Simulation summary

[PBE0] HfTiO4 (space group P-4m2): computed smallest valence-to-conduction band gap at the same k-point = 4.701 eV
[evGW@r2SCAN] In2Ga2B4AsP7 (space group P1), P1 order with 26% unlike pairs (remark: doubtful: a label or description may not fit the structure that was computed): computed smallest valence-to-conduction band gap at the same k-point = 0.988 eV
[DFT-r2SCAN] thiospinel NiCo2S4, ε_biax = -3% in the (001) plane: density of electronic states g(E) within roughly 0.4 eV on either side of the Fermi level = 0.506 states/eV per atom, average in-plane normal stress (+ tensile, − compressive) = -7.770 GPa
[DFT-HSE06] Lu3CuO6 (space group P-1), +1.5% uniaxial strain along [010]: computed band gap Eg = 1.9 eV